Calculated properties

## Co6PdNi (space group P3m1), (11-20) surface, 5.0 Å film
HSEsol results
remark: doubtful: the run may have ended in a false, metastable or unconverged electronic or spin state
workfunction: 4.51 eV

## ZrTi2SnSe8 (space group C2/m), 2D form, layer count 2
LDA results
workfunction: 5.87 eV

## Mn3Co3Si2(11-20) (space group R3m), film 3.9 angstroms in thickness
HSE06 results
workfunction: 3.92 eV

## Zr4Al(110) (space group I4/m), film 14.9 angstroms in thickness
PBEsol results
workfunction: 3.43 eV

## V (vanadium metal) (space group Fd-3m), (001) face, film 8.0 angstroms in thickness
AM05 results
workfunction: 3.02 eV
experimental value: V (Im-3m): work function = 4.11 eV (mean of literature values)

## LaInO(100) (space group P4/nmm), film 8.1 angstroms in thickness
PBEsol results
workfunction: 2.91 eV

## Ti3TaIn2(110) (space group P4/mmm), film 4.6 angstroms in thickness
r²SCAN+SOC results
workfunction: 4.24 eV

## Nb2TiSe6, Cl dopant on a Se site (next to 1 Nb and 2 Ti) in a sheet, 1 out of 18
PBEsol results
workfunction: 5.18 eV

## Ti3Ru2Pt(101) (space group P4/mmm), film 8.8 angstroms in thickness
HISS results
workfunction: 3.57 eV

## RuRh4 (space group I4/m), (001) surface, 5.7 Å film
mBEEF results
workfunction: 4.89 eV

## La2Pd6B(0001) (space group P-3m1), film 15.9 angstroms in thickness
PBEsol results
workfunction: 3.94 eV

## Au2Cu3(110) (space group I4/mmm), film 8.6 angstroms in thickness
r2SCAN results
workfunction: 4.90 eV

## Zr2VN2 (space group C2/m), (110) surface, 4.1 Å film
r2SCAN results
workfunction: 2.99 eV

## DyAgTe2(001) (space group P-42_1m), film 4.7 angstroms in thickness
PBEsol results
workfunction: 5.60 eV

## Fe2PtNi(100) (space group I-4m2), film 3.7 angstroms in thickness
vdW-DF2 results
workfunction: 4.32 eV

## FePtCu(100) (space group Imm2), film 4.0 angstroms in thickness
HSE06 results
remark: doubtful
workfunction: 4.24 eV

## HfCuGe2(101) (space group P4/nmm), film 3.5 angstroms in thickness
LDA results
workfunction: 4.65 eV

## C40 titanium disilicide(0001), film 8.7 angstroms in thickness
HSE06 results
workfunction: 3.84 eV
experimental value: TiSi2 (Fddd): work function = 4 eV

## Pd5Au (space group C2/m), (010) surface, 8.3 Å film
optB88-vdW results
workfunction: 4.92 eV

## Y6C2PS3(010) (space group C2/m), film 5.6 angstroms in thickness
HSE06 results
workfunction: 2.63 eV

## Ru2Co(0001) (space group P-3m1), film 12.6 angstroms in thickness
r2SCAN results
remark: doubtful
workfunction: 5.19 eV

## ScCuGa2(001) (space group Cmcm), film 9.5 angstroms in thickness
HSE06 results
workfunction: 4.29 eV

## Ni5Si (space group P-62m), (10-10) surface, 7.3 Å film
r²SCAN+rVV10 results
workfunction: 4.64 eV

## ScPd4Au5(001) (space group P-1), film 12.1 angstroms in thickness
r²SCAN+SOC results
workfunction: 4.96 eV